{"formula": "wurtzite MgTe", "sg": "P6₃mc, no. 186", "case": "(10-10) face, 8.0-Å-thick slab", "xc": "DFT-LDA", "electron affinity [eV]": 3.8}